r²SCAN gives Zn diffusion in bulk Mo (remark: this method missed its lab check) a migration energy of the Zn–vacancy pair on Mo sites of 1.48 eV.